{"compound": "SrAg2Sn2", "space_group": "I4/mmm", "system": "neutral Sn monovacancy, Sn-rich", "method": "DFT (r2SCAN)", "ΔEf without atomic relaxation [eV]": 1.68, "change in net magnetisation [μB]": 0.0}